Computed values

At the PBEsol level, the (100) surface of Fe2CoNi [Pmma] (3.5 Å film) shows a mean distance to the nearest neighbour of 2.391 Å, a distance between the film's outermost nuclei of 1.902 Å and a shortest distance between two atoms of 2.346 Å.
According to LDA, a sheet of β-GaS [P63/mmc] (2 layers) has an electron affinity of 4.0 eV.
At the LDA level, a (0001)-oriented trigonal MnCo₂ surface [No. 164] (11.8 Å thick film) (remark: doubtful) shows a density of states within about 0.2 eV of the Fermi level of 1.579 states/eV per atom.
At the HSE06@PBE level, a sheet of MoSeTe [R3m] (3 layers) (remark: doubtful) shows an ionization energy of 5.5 eV.
According to PBE, the (100) surface of LaZnSbO [P4/nmm] (4.2 Å film) has an electron affinity of 3.0 eV.
At the r²SCAN+rVV10 level, MgSn2ZnO4 [Cmmm] (remark: doubtful: it includes the strain energy of another functional's geometry) shows an energy of mixing from Mg3ZnO4 and Sn3ZnO4 in the Cmmm structure of 208.5 meV/atom.
At the PBE level, VPt3 [Pm-3m] (remark: doubtful) shows a mean Fermi velocity of 2.394 10⁵ m/s.
According to MACE-MPA-0 (machine-learned potential), triclinic In₁₀Al₂AsPSb₁₀ [No. 1] has a formation energy of -0.1 eV/atom.
At the PBE level, a (112̄0)-oriented trigonal ZnSnAs₂ surface [No. 156] (6.3 Å thick film) shows a mean distance to the nearest neighbour of 2.518 Å, a distance between the film's outermost nuclei of 4.609 Å and a shortest distance between two atoms of 2.444 Å.
According to r²SCAN+SOC, the (100) surface of ThPt2Si2 [P4/nmm] (8.5 Å film) has a work function of 4.1 eV.
According to PET-OMAD-S (machine-learned potential), a germanium atom occupying an indium lattice site in orthorhombic Ag₆InSn [No. 25] (1 out of 4) has a substitution energy of 0.1 eV.
At the WC level, rock-salt ZrN [Fm-3m] shows a density of states within about 0.2 eV of the Fermi level of 0.334 states/eV per atom and a mean Fermi velocity of 10.17 10⁵ m/s.
According to PBE, a (101̄1)-oriented rhombohedral Au₄Cu surface [No. 166] (10.1 Å thick film) has a surface energy of 0.9 J/m2. In the lab, Cu0.2Au0.8 (alloy) shows a mean surface energy of 1.14 J/m² (1123 K).
At the HSE06+D3(BJ) level, As substituting for S in a sheet of SnS2 (1 in 24) (remark: doubtful) shows an electron affinity of 6.3 eV.
At the PW91 level, Re substituting for Mo in Mo [Im-3m] (12.5% Re) shows a density of states within about 0.4 eV of the Fermi level of 0.761 states/eV per atom.
According to MACE-MPA-0 (machine-learned potential), monoclinic PdNi₅ [No. 12] has a shear modulus (Hill average) of 83.69 GPa, a Young's modulus (Hill average) of 220.5 GPa, a Poisson's ratio (Hill average) of 0.317, a longitudinal speed of sound in a polycrystal of 5.764 km/s, a transverse speed of sound in a polycrystal of 2.981 km/s and an elastic Debye temperature of 437.0 K.